## (31-40) 180° domain wall in wurtzite AlN, an IDB* broken by a kink at every 3.5 cells, which steps forward by shifting these kinks along
HSE06 on r2SCAN+rVV10 geometries results
remark: not checked against measurements
EDW: 276.2 mJ/m²
domain-wall migration barrier per unit area: 145.5 mJ/m²

## 180° (100) wall between ferroelectric domains of Pca21 orthorhombic HfO2, tetragonal distortion pattern preserved, polar layers aligned, strain perpendicular to the polar axis of +3% along a and 0% along b
LDA on r2SCAN+rVV10 geometries results
remark: not checked against measurements
EDW: 280.5 mJ/m²
coherent domain-wall motion barrier per step, with O kept in its cation tetrahedron: 142.7 mJ/m²

## (11-20) 180° domain wall in wurtzite ZnO, armchair-type inversion domain boundary (IDB)
HSE06 on r2SCAN+rVV10 geometries results
remark: not checked against measurements
EDW: 166.6 mJ/m²
domain-wall migration barrier per unit area: 131.3 mJ/m²

## the 180° domain wall on (21-30) in wurtzite InN, an IDB* with a kink every 2½ cells, whose step moves those kinks, at -4% biaxial strain across the polar axis
DFT-r2SCAN results
remark: not checked against measurements; one structure has almost no gap
EDW: 293.1 mJ/m²
domain-wall migration barrier per unit area: 211.1 mJ/m²

## the 180° domain wall on (10-10) in wurtzite BN, the zigzag inversion boundary IDB*
RPA@r2SCAN on r2SCAN+rVV10 geometries results
remark: not checked against measurements; in a short cell, with convergence untested
EDW: 844 mJ/m²

## (21-30) 180° domain wall in wurtzite GaN, kinked IDB*, kink spacing 2½ cells, migrating by kink motion, -2% biaxial strain perpendicular to the polar axis
HSE06 on r2SCAN+rVV10 geometries results
remark: not checked against measurements
EDW: 396.7 mJ/m²
domain-wall migration barrier per unit area: 244.9 mJ/m²

## 180° (010) wall between ferroelectric domains of Pca21 orthorhombic ZrO2, +1% biaxial strain across the polar axis, wall with polar layers in register and the tetragonal pattern reversed (locally Pbca)
DFT-r2SCAN results
remark: not checked against measurements
EDW: 13.7 mJ/m²
collective domain-wall motion barrier (one step, O crossing the cation plane): 204.4 mJ/m²
change in polarisation across the wall, with O crossing the cation plane: 139.8 μC/cm2

## (31-40) 180° domain wall in wurtzite CdSe, kinked IDB*, kink spacing 3½ cells, migrating by kink motion, +3% biaxial strain perpendicular to the polar axis
DFT-r2SCAN results
remark: not checked against measurements
EDW: 78 mJ/m²
domain-wall migration barrier per unit area: 33.6 mJ/m²
ΔP between the adjacent domains: 88.5 μC/cm2

## the 180° domain wall on (100) in polar orthorhombic (Pca21) Hf0.5Zr0.5O2, with the tetragonal pattern kept and the polar layers in register, cations ordered in planes that alternate along c, at -1% biaxial strain across the polar axis
HSE06 on r2SCAN+rVV10 geometries results
remark: not checked against measurements; the cell's two walls differ
EDW: 220.9 mJ/m²
coherent domain-wall motion barrier per step, with O kept in its cation tetrahedron: 91.4 mJ/m²

## 180° (010) wall between ferroelectric domains of Pca21 orthorhombic Hf0.125Zr0.875O2, tetragonal component conserved, polar layers matched across the boundary, one sample of random alloy disorder on 216 sites
r2SCAN on r2SCAN+rVV10 geometries results
remark: not checked against measurements; a lower form on the path isn't counted
EDW: 304 mJ/m²
mean barrier for the wall to move one step, held flat (with oxygen staying in its cation tetrahedron): 20 mJ/m²

## 180° (010) wall between ferroelectric domains of Pca21 orthorhombic Hf0.821Ce0.179O2, tetragonal order parameter reversed, polar layers in phase, local symmetry Pbca, one randomly generated arrangement with 168 sites
r2SCAN+rVV10 results
remark: not checked against measurements
EDW: -35 mJ/m²
mean barrier for the wall to move one step, held flat (with oxygen crossing the cation plane): 328 mJ/m²

## (31-40) 180° domain wall in wurtzite CuI, kinked IDB*, kink spacing 3½ cells, migrating by kink motion, -3% biaxial strain perpendicular to the polar axis
HSE06 on r2SCAN+rVV10 geometries results
remark: not checked against measurements; a lower form on the path isn't counted
EDW: 66.8 mJ/m²
domain-wall migration barrier per unit area: 30.3 mJ/m²

## 180° (100) domain wall of tetragonal BaTiO3, out-of-plane-polarized, biaxial in-plane strain ε∥ = -0.5%
DFT-r2SCAN results
remark: not checked against measurements; the domains themselves are metastable
EDW: 15.3 mJ/m²

## (21-30) 180° domain wall in wurtzite Ga0.565Sc0.435N, IDB* with kinks 2.5 u.c. apart, migration step = shift of the existing kinks, one random sample, N = 216 sites
LDA on r2SCAN+rVV10 geometries results
remark: not checked against measurements
EDW: 212 mJ/m²

## (21-30) 180° domain wall in wurtzite Al0.870B0.130N, IDB* with kinks 2.5 u.c. apart, migration step = shift of the existing kinks, one random sample, N = 216 sites
LDA on r2SCAN+rVV10 geometries results
remark: not checked against measurements
EDW: 325 mJ/m²

## the 180° domain wall on (11-20) in R3c Li0.909Na0.091NbO3, the Y wall, one random arrangement of 220 sites
PBEsol on r2SCAN+rVV10 geometries results
remark: not checked against measurements
EDW: 140 mJ/m²
mean barrier for uniform one-step translation of the domain wall without kinks or nuclei: 24 mJ/m²